Calculated properties

Compound & Symmetry & Theory & Calculated band-gap energy [eV] \\
\hline
Fr2PbF6 & P-3m1 & DFT-r2SCAN & 4.39 \\
CoNi15 & P4/mmm & DFT-r2SCAN & 0.00 \\
GaAl2Sb3 & Cc & GW (G₀W₀@r2SCAN) & 1.75 \\
RbNa2BO3 & Pmmn & DFT-HSE06 & 4.85 \\
C9H13Cl2N3O4PtS & P-1 & r2SCAN+rVV10 & 1.66 \\
C7H10CuF6NS2 & C2/c & DFT-HSE06 & 3.28 \\
difluorophosphoric anhydride & Pcca & DFT-HSE06 & 7.80 \\
HgSbAs & C2/m & DFT-HSE06 & 0.00 \\
Ca4CePa3N8 & R-3m & DFT-HSE06 & 0.00 \\
MgPd3O6 & Cmmm & GW (G₀W₀@r2SCAN) & 1.07 \\
CuMgInTe3 & Cm & DFT-HSE06 & 1.42 \\
HgGaAlSe4 & I-4 & DFT-HSE06 & 2.30 \\
KAgSeCl6 & P312 & DFT-HSE06 & 3.18 \\
ordered Ba0.5Ca0.5S & R-3m & DFT-HSE06 & 3.03 \\
SrAlSb2 & C2/c & r2SCAN+rVV10 & 0.61 \\
NaWBr6 & C2/c & DFT-HSE06 & 1.12 \\